We ran GGA-PBEsol on Sr4In2Au6Sn7Ge (I-42m) and found that its density of states within about 0.4 eV of the Fermi level is 0.295 states/eV per atom. We ran r2SCAN-L on Cu$_\text{Ir}$ in rhombohedral RuIrNi$_2$Al$_4$ (R$\bar{3}$m) (substituted fraction x = 1/4) and found that its density of states within about 0.4 eV of the Fermi level is 0.449 states/eV per atom.